Simulation summary

Compound & Symmetry & Case & Functional & Remark & Result \\
\hline
cubic Y2O3 & - & F-Si pair (F_{O}–Si_{Y}), defect charge 0, Y site with CN = 6, host d(Y–O) = 2.25–2.33 Å & r2SCAN & such values missed their lab check & initial-state O 1s core-level binding energy shift relative to the pristine crystal for an atom 3.8 Å from the defect center (higher value of 2 inequivalent site types at that distance) 0.14 eV; O 1s binding energy shift relative to defect-free bulk in the initial-state approximation (single atom 4.1 Å from the defect centre) 0.08 eV \\
α-quartz SiO2 & - & Ge-Li pair (Ge_{Si}–Li_{i}), in the q = +1 charge state & r2SCAN & such values missed their lab check & O 1s binding energy shift relative to defect-free bulk in the initial-state approximation (single atom 0.8 Å from the defect centre) 1.63 eV; O 1s binding energy shift relative to defect-free bulk in the initial-state approximation (single atom 2.3 Å from the defect centre) 1.09 eV; Si 2p binding energy shift relative to defect-free bulk in the initial-state approximation (single atom 2.3 Å from the defect centre) 1.20 eV; O 1s binding energy shift relative to defect-free bulk in the initial-state approximation (single atom 2.7 Å from the defect centre) 1.05 eV; O 1s binding energy shift relative to defect-free bulk in the initial-state approximation (single atom 2.8 Å from the defect centre) 1.47 eV; O 1s binding energy shift relative to defect-free bulk in the initial-state approximation (single atom 2.9 Å from the defect centre) 1.50 eV \\
bixbyite In2O3 & Ia-3 & Al on In's site next to Mo on In's site, charge +3, on the In site with 6 O at 2.18 Å and the In site with 6 O at 2.13 to 2.23 Å & r2SCAN & such values missed their lab check & O 1s binding energy shift relative to defect-free bulk in the initial-state approximation (single atom 1.0 Å from the defect centre) 2.17 eV; O 1s binding energy shift relative to defect-free bulk in the initial-state approximation (single atom 2.3 Å from the defect centre) 0.83 eV; O 1s binding energy shift relative to defect-free bulk in the initial-state approximation (single atom 2.4 Å from the defect centre) 2.18 eV; initial-state O 1s core-level binding-energy shift relative to the perfect crystal (single atom 2.5 Å from the defect center, lower value of the 2 inequivalent sites at that distance) 0.73 eV; initial-state O 1s core-level binding energy shift relative to the pristine crystal for an atom 2.5 Å from the defect center (higher value of 2 inequivalent site types at that distance) 2.10 eV; O 1s binding energy shift relative to defect-free bulk in the initial-state approximation (single atom 2.7 Å from the defect centre) 0.83 eV \\
monoclinic HfO2 & P21/c & In on Hf's site next to Nb on Hf's site, charge 0 & r2SCAN & such values missed their lab check & O 1s BE shift vs. the defect-free crystal in the initial-state approximation (single atom 3.1 Å from the defect centre, 3rd highest in value of 3 environments at this distance) -0.29 eV; initial-state O 1s core-level binding energy shift relative to the pristine crystal for an atom 3.1 Å from the defect center (2nd highest value among 3 inequivalent site types at that distance) -0.10 eV; initial-state O 1s ΔBE referenced to the defect-free host (1 atom, distance to defect center 3.1 Å, algebraic maximum over 3 nonequivalent sites at that distance) 0.46 eV; O 1s binding energy shift relative to defect-free bulk in the initial-state approximation (single atom 3.3 Å from the defect centre) 0.32 eV; O 1s binding energy shift relative to defect-free bulk in the initial-state approximation (single atom 3.8 Å from the defect centre) -0.11 eV; O 1s binding energy shift relative to defect-free bulk in the initial-state approximation (single atom 3.9 Å from the defect centre) 0.05 eV \\
HfZrO4 & Pc & La on Hf's site next to Mg on Hf's site, polar orthorhombic phase, Hf and Zr in alternate (001) planes, charge -1 & r2SCAN & such values missed their lab check & O 1s binding energy shift relative to defect-free bulk in the initial-state approximation (single atom 4.2 Å from the defect centre) -0.26 eV \\
alpha-Al2O3 & R-3c & Hf-vacancy pair (Hf_{Al}–V_{O}), in the q = +1 charge state & r2SCAN & such values missed their lab check & initial-state contribution to the O 1s XPS binding-energy shift from the pristine crystal, averaged over 2 atoms 3.0 Å from the defect centre 0.43 eV; O 1s binding energy shift relative to defect-free bulk in the initial-state approximation (single atom 3.2 Å from the defect centre) 0.58 eV; O 1s binding energy shift relative to defect-free bulk in the initial-state approximation (single atom 3.3 Å from the defect centre) 0.44 eV \\
tetragonal O4 Si1 Zr1 & I41/amd & F-vacancy pair (F_{O}–V_{O}), in the q = -1 charge state & r2SCAN & such values missed their lab check & initial-state contribution to the O 1s XPS binding-energy shift from the pristine crystal, averaged over 2 atoms 4.1 Å from the defect centre -0.41 eV; O 1s binding energy shift relative to defect-free bulk in the initial-state approximation (single atom 5.3 Å from the defect centre) -0.84 eV; O 1s binding energy shift relative to defect-free bulk in the initial-state approximation (single atom 5.4 Å from the defect centre) -0.60 eV; O 1s binding energy shift relative to defect-free bulk in the initial-state approximation (single atom 5.9 Å from the defect centre) -0.41 eV \\
beta-Ga2O3 & C2/m & Al-Zr pair (Al_{Ga}–Zr_{Ga}), defect charge +1, Ga site with CN = 6, host d(Ga–O) = 1.94–2.07 Å & r2SCAN & such values missed their lab check & O 1s binding energy shift relative to defect-free bulk in the initial-state approximation (single atom 1.2 Å from the defect centre) 0.58 eV; O 1s binding energy shift relative to defect-free bulk in the initial-state approximation (single atom 1.4 Å from the defect centre) 0.35 eV; O 1s binding energy shift relative to defect-free bulk in the initial-state approximation (single atom 2.4 Å from the defect centre) 0.24 eV; O 1s binding energy shift relative to defect-free bulk in the initial-state approximation (single atom 2.5 Å from the defect centre) 0.23 eV; initial-state O 1s core-level binding-energy shift relative to the perfect crystal (single atom 2.6 Å from the defect center, lower value of the 2 inequivalent sites at that distance) 0.38 eV; initial-state O 1s core-level binding energy shift relative to the pristine crystal for an atom 2.6 Å from the defect center (higher value of 2 inequivalent site types at that distance) 0.61 eV \\
monoclinic ZrO2 & - & Ge-Sr pair (Ge_{Zr}–Sr_{Zr}), in the q = -2 charge state & r2SCAN & such values missed their lab check & O 1s binding energy shift relative to defect-free bulk in the initial-state approximation (single atom 4.4 Å from the defect centre) -0.73 eV \\
zircon-type HfSiO4 & - & B-F pair (B_{Si}–F_{O}), in the q = 0 charge state & r2SCAN & such values missed their lab check & initial-state O 1s core-level binding energy shift relative to the pristine crystal for an atom 3.8 Å from the defect center (higher value of 2 inequivalent site types at that distance) 0.16 eV; O 1s binding energy shift relative to defect-free bulk in the initial-state approximation (single atom 4.0 Å from the defect centre) -0.05 eV; O 1s binding energy shift relative to defect-free bulk in the initial-state approximation (single atom 5.0 Å from the defect centre) 0.10 eV \\
alpha-quartz GeO2 & - & F-vacancy pair (F_{O}–V_{Ge}), in the q = -3 charge state & r2SCAN & such values missed their lab check; an unsure alignment & initial-state O 1s ΔBE referenced to the defect-free host (1 atom, distance to defect center 4.8 Å, algebraic maximum over 3 nonequivalent sites at that distance) -1.08 eV; O 1s binding energy shift relative to defect-free bulk in the initial-state approximation (single atom 5.0 Å from the defect centre) -1.96 eV; O 1s binding energy shift relative to defect-free bulk in the initial-state approximation (single atom 6.1 Å from the defect centre) -2.20 eV \\
rhombohedral LaAlO3 & - & Ca-F pair (Ca_{La}–F_{O}), in the q = 0 charge state & r2SCAN & such values missed their lab check & initial-state contribution to the O 1s XPS binding-energy shift from the pristine crystal, averaged over 4 atoms 2.5 Å from the defect centre -0.04 eV; initial-state contribution to the O 1s XPS binding-energy shift from the pristine crystal, averaged over 4 atoms 3.3 Å from the defect centre -0.14 eV; initial-state contribution to the O 1s XPS binding-energy shift from the pristine crystal, averaged over 4 atoms 3.6 Å from the defect centre 0.08 eV; initial-state contribution to the O 1s XPS binding-energy shift from the pristine crystal, averaged over 2 atoms 4.2 Å from the defect centre 0.12 eV \\
hexagonal La2O3 & P-3m1 & Al-Zr pair (Al_{La}–Zr_{La}), in the q = +1 charge state & r2SCAN & such values missed their lab check & initial-state contribution to the O 1s XPS binding-energy shift from the pristine crystal, averaged over 2 atoms 4.4 Å from the defect centre -0.30 eV; O 1s binding energy shift relative to defect-free bulk in the initial-state approximation (single atom 5.3 Å from the defect centre) -0.25 eV \\